Computed values

* Al-site Si at the commensurate IrAl(110)/TaN(0001) heterointerface, with TaN in the WC structure type and Ta-terminated, interfacial solute density of one atom per 1.14 nm², 9:16 surface cells in coincidence at 5.9°, TaN side strained by -0.4% and -4.2%: r2SCAN (remark: this method missed its lab check; an idealized interface, with no sites tried inside the TaN; the host has moments that may be an artifact; the conductor would break within itself first) Rice-Wang change in the work of separation per solute atom (negative if embrittling) (solute on the TaN fracture surface) 2.48 eV, change in the work of separation per area (solute on the TaN fracture surface) 0.35 J/m²
* hydrogenated amorphous silicon carbide (SiC:H) with 42% H (modelled as Si40C44H60), reaction Si-C + H2S → Si-SH + H-C of one molecule with one Si-C bond, at one 1.88 Å bond picked as typical, with the attacked Si bonded to 4 C, and the leaving C to 2 H and 2 Si at angles of 107°, 108° and 111° to the bond: r2SCAN on r2SCAN+rVV10 geometries (remark: barely checked against measurements; the glass is a bond-switching model; probably about 0.2 eV too low, to judge by coupled cluster on molecules) transition-state energy (relative to the free gas and the empty glass) 3.09 eV, activation barrier (from the molecule's lowest state beside the bond) 2.99 eV
* Ru 2-atom cluster on dimerized Ge(100)-(2×1) carrying a single H on every dimer atom, lowest-energy motif found, surface reactions not excluded: rev-vdW-DF2 (remark: the same calculation in r2SCAN+rVV10 missed its lab check; an atom lies within the surface; it reacts with the surface, and a lower structure may well be missing) binding energy per atom against isolated adatoms (positive if bound) -0.02 eV
* amorphous phase of In-Ga-Zn-O with 1:3:2 cation stoichiometry, In atom (bonded to 6 O; 2.87 Å from the defect) at interstitial H (charge -1; as a hydroxyl; nearest metals Ga at 2.5 Å, Zn at 2.5 Å, Zn at 2.6 Å, Ga at 2.7 Å and In at 2.9 Å): LAK on r2SCAN geometries (remark: such values missed their lab check, which had only other elements; a learned potential made the glass; metals trap two of the electrons, and in HSE06 such forms are almost never as stable as charge +1; includes a lasting rearrangement of the glass) quadrupole coupling C_Q of ¹¹⁵In 230 MHz
* amorphous In-Zn oxide (In:Zn = 1:2), Zn atom (bonded to 4 O; 2.15 Å from the defect) at an O vacancy (charge +2; the missing O was bonded to 5 Zn; nearest metals Zn at 2.0 Å, Zn at 2.1 Å, Zn at 2.1 Å, Zn at 2.5 Å and Zn at 2.5 Å): r2SCAN (remark: such values missed their lab check; a learned potential made the glass; includes a lasting rearrangement of the glass) quadrupole coupling C_Q of ⁶⁷Zn 22.6 MHz, field-gradient asymmetry η 0.38
* InP (F-43m) with Tl on 1.56% of the In sites (3.1×10²⁰ cm⁻³), periodic array of neutral dopants, at the undoped r2SCAN+rVV10 lattice, no spin-orbit coupling: r2SCAN (remark: not checked against measurements) number of free carriers per dopant in the host's bands 0.00
* indium gallium oxide (amorphous, 1 In per 2 Ga), O atom (neighbours Ga at 1.81 Å (which has 4 O), In at 2.08 Å (5 O), In at 2.26 Å (5 O); 2.54 Å from the defect) at an O vacancy (charge 0; the missing O was bonded to 2 In and 1 Ga; nearest metals Ga at 1.5 Å, In at 1.8 Å, In at 2.3 Å, Ga at 3.4 Å and Ga at 3.4 Å), 1 eV broadening applied, energy calibrant: measured ZnO peak: LAK with a full core hole on r2SCAN geometries (remark: not checked against measurements; a learned potential made the glass) peak cross-section of the O K-edge absorption (1st of 3 peaks) 1.00 Mb, peak cross-section of the O K-edge absorption (2nd of 3 peaks) 0.69 Mb, peak cross-section of the O K-edge absorption (3rd of 3 peaks) 0.52 Mb
* P vacancy near the pseudomorphic In0.5Ga0.5P/GaAs(001) interface, 0.7 Å into In0.5Ga0.5P from interface 1, local environment 3 Ga + 1 In: HSE06 (remark: one site in one model) net spin moment (charge state 0) 1 μB, shortest distance across the vacancy, Ga-In (charge state 0) 3.02 Å, largest Hirshfeld spin of one atom, on Ga (charge state 0) 0.25 μB
* GaN (space group P6_3mc) doped with 6.1×10²⁰ cm⁻³ of B replacing 1.39% of the Ga atoms, periodic charge-neutral doping, pristine r2SCAN lattice constants, SOC not included: LAK on r2SCAN geometries (remark: not checked against measurements) number of free carriers per dopant in the host's bands 0.00
* AlH–aminoalkoxide bond scission, AlH(dmap)* → AlH* + dmap*, on the aluminum-terminated Ni2Al3(10-11) surface, dmap: 1-dimethylamino-2-propoxide: rev-vdW-DF2 (remark: this method puts whole depositions too far uphill) reaction energy (each species adsorbed separately) -0.15 eV
* InAlP2 (P-4m2) with Ge on 3.12% of the In sites (3.4×10²⁰ cm⁻³), ordered alloy, periodic array of neutral dopants, at the undoped r2SCAN lattice, no spin-orbit coupling: LAK on r2SCAN geometries (remark: not checked against measurements) magnetic moment per dopant 0.96 μB, magnetic moment on Ge 0.19 μB, magnetic moment on Ge's neighbors 0.28 μB
* HfSiO4 (I41/amd), Al on Si's site next to Ti on Hf's site, charge +2, spin 3/2, about C1 symmetry, nucleus: Ti with 7 O at 1.93 to 2.30 Å, part of the defect, 4.64 Å from the atom with the most spin: r2SCAN on HSE06 geometries (remark: not checked against measurements; the sign means little, as η is near 1) quadrupole coupling eQVzz/h of ⁴⁷Ti -36.8 MHz
* α-cristobalite SiO2(101) with 4.9 single silanols per nm², gain peak (mostly the C-H stretch of CH bonded to two C and Hf; the higher in wavenumber of 2 such) in the infrared difference spectrum (after less before, reacting groups only, field normal to the surface, 20 cm-1 line width) of the step O-H* + HfCp2Cl2 → O-Hf(C5H5)2Cl* + HCl, 1.6 nm² cell: r2SCAN+rVV10 (remark: such values missed their lab check in r2SCAN+rVV10; the product may have lower forms) harmonic wavenumber 3255 cm-1
* AlH3(N(CH3)3) adsorbed on Al/Ir-terminated IrAl(110) precovered with 6.8 Cl per nm², periodic surface cell of 1.02 square nanometres: optB88-vdW//rev-vdW-DF2 (remark: the same calculation in rev-vdW-DF2 missed its lab check on clean surfaces; it may split as it lands) adsorption energy (negative if bound) -3.22 eV, change in adsorption energy from the clean surface (positive if weaker) 0.27 eV
* InGaZnO4 (P2/m), Li on Zn's site next to W on In's site, Ga and Zn ordered in rows, charge +1, spin 1/2, on the In site with 6 O at a mean 2.19 Å, about C1 symmetry, nucleus: Ga with 5 O at 1.84 to 2.11 Å, 3.6 Å from the atom with the most spin: PBEsol on HSE06 geometries (remark: sensitive to the k-mesh) quadrupole coupling eQVzz/h of ⁶⁹Ga 22.6 MHz, net spin on the atom (in its Voronoi cell) 0.002 electrons
* third saddle point along the H3PO4-promoted aqueous hydrolysis of the Si-N bond of SiF3-N(CH3)SiH3 (cluster model for SiCN), 3 further explicit waters, etchant at 1 mol/L, associative path; at this point: Si-O forms: B3LYP-D4/C-PCM Si-N distance (bond to the leaving group) 1.939 Å, magnitude of the imaginary frequency 91 cm-1, Si-O distance (forming bond) 2.782 Å, angle between the forming bond and the bond to the leaving group 91 degrees